Within DFT (PBEsol), In3Sn2GeSb3 (R3, #146) is found to have an aggregate compressional wave velocity VP of 3.156 km/s, a speed of sound (shear waves, polycrystal) of 1.644 km/s and a Debye temperature from elastic wave velocities of 182.1 K.
Within DFT (r2SCAN), ZnNbF6 (P312) is found to have an atomic volume of 12.8 Å^3/atom.
HfTiTa2Ge2 (I4mm, #107) was studied in GAM, where its calculated energy band gap equals 0.00 eV.
MnPd2PtO6 (Cmmm, #65) (+1.5% equibiaxial strain in (001)) was studied in DFT (PBEsol), where its atomic volume equals 11.1 Å^3/atom.
ZrGeO4 (I4_1/amd, #141) was studied in DFT (r2SCAN), where its E_f equals -2.78 eV per atom.
HfRh (Pmma, #51) was studied in DFT (r2SCAN), where its ρ_calc equals 13.56 g cm⁻³, its average nearest-neighbor distance ⟨dNN⟩ equals 2.781 Å, its unit-cell edge length a equals 4.622 Å, its cell parameter along the b axis equals 3.084 Å, its lattice constant c equals 4.836 Å and its average Rh-site bond length (12 nearest neighbors) equals 2.918 Å.
Li2TaBiO6 (R3) (+1% biaxial strain in the (0001) plane) was studied in DFT (r2SCAN), where its calculated energy band gap equals 2.07 eV.
CsRbAuCl (R3m, #160) was studied in hybrid DFT (HSE06), where its calculated energy band gap equals 3.33 eV.
Within r2SCAN+D3(BJ), Li2ScYSe4 (P2/m, #10) (remark: doubtful) is found to have an electron effective mass of 0.56 m0.
Within DFT (PBEsol), PdRuF6 (R-3, #148) (-0.5% equibiaxial strain in (0001)) (remark: doubtful: a reported test of magnetic order or of stability may not show what is said of it) is found to have a highest spin moment of any atom of 1.043 Bohr magnetons.
Fr2CsScF6 (I4/m, #87) was studied in DFT (PBEsol), where its mean clamped-ion dielectric constant equals 2.480, its mean long-wavelength refractive index equals 1.575 and its Δn (ne − no) equals 0.009.
Hg2SnGeSb4 (I-4, #82) was studied in DFT (PBEsol), where its min. optical phonon freq. at Γ (imag. as negative) equals 19.54 cm⁻¹.
Within DFT (PBEsol), KGeSb (P63mc) (remark: doubtful: the gap is so narrow that the bands may be inverted) is found to have a direction-averaged hole mass mh (harmonic mean) of 0.240 m0.
Within DFT (PBEsol), Hg2Mg3S2Te3 (R3m) is found to have an E_f of -0.63 eV per atom.
Within HSEsol, NaBiSeTe (R3m, #160) is found to have a calculated energy band gap of 1.68 eV.
Within DFT (PBEsol), YPt3Ga4 (P4/mmm, #123) is found to have a DOS within ~0.2 eV of EF of 0.459 states/eV per atom.
ScZn5 (F-43m, #216) (same cell size and shape as ScCu5) was studied in hybrid DFT (HSE06) (remark: without LO-TO splitting), where its top zone-centre optical mode equals 372 cm⁻¹.
Within DFT (PBEsol), PbPdPt2O6 (Cmmm, #65) is found to have a DOS within ~0.2 eV of EF of 0.441 states/eV per atom, a Voigt–Reuss–Hill shear modulus of 54.81 GPa, an E_VRH of 150.3 GPa, a Poisson's ratio (Hill) of 0.371, an aggregate compressional wave velocity VP of 4.990 km/s and a speed of sound (shear waves, polycrystal) of 2.258 km/s.
Sc2SiSe (R-3m, #166) was studied in r2SCAN-L, where its DOS within ~0.2 eV of EF equals 0.192 states/eV per atom and its average band velocity magnitude at EF equals 5.133 10⁵ m/s.
Within MACE-MPA-0 (machine-learned potential), Y2LuGaO (P4/mmm, #123) (under 15 GPa) is found to have an atomic volume of 18.0 Å^3/atom.
Within MACE-MPA-0 (machine-learned potential), Cs2LuAgBr6 (Fm-3m, #225) is found to have an atomic volume of 36.3 Å^3/atom.
Cs4Na2PAs (P-6m2, #187) was studied in r2SCAN+SOC (remark: doubtful), where its direction-averaged hole mass mh (harmonic mean) equals 2.591 m0.
Within GW (G₀W₀@HSE06), MgZn2S2Te (P3m1) (on the lattice of CdZn2S2Te) is found to have a calculated Eg (direct) of 1.923 eV.
Be2Sn2PAs3 (C2) (-1.5% biaxial strain in the (001) plane) was studied in hybrid DFT (HSE06), where its calculated energy band gap equals 1.24 eV.
Sr2AgAs (R-3m, #166) was studied in TPSSh, where its calculated Eg (direct) equals 1.003 eV.
Ti3W3Al2C4 (P3m1) was studied in PET-MAD-S 1.6 (machine-learned potential), where its min. optical phonon freq. at Γ (imag. as negative) equals 55.45 cm⁻¹.
Zr2AgIn (P4/mmm, #123) was studied in r2SCAN+rVV10, where its calculated energy band gap equals 0.00 eV.
YScPt4Al2 (P-6m2) was studied in DFT (PBEsol), where its E_f equals -1.16 eV per atom.
Within DFT (r2SCAN), Ba2Ag5SbSe5S (Cm) is found to have an atomic volume of 25.6 Å^3/atom.
Within vdW-DF2, Al2NP (R3m, #160) (under 5 GPa) is found to have an atomic volume of 15.2 Å^3/atom.
Within DFT (PBEsol), MnCo7 (Fm-3m, #225) is found to have a bulk elastic modulus of 193 GPa.
Within hybrid DFT (HSE06), ZnBiP (I2_12_12_1, #24) is found to have a min. optical phonon freq. at Γ (imag. as negative) of 53.21 cm⁻¹.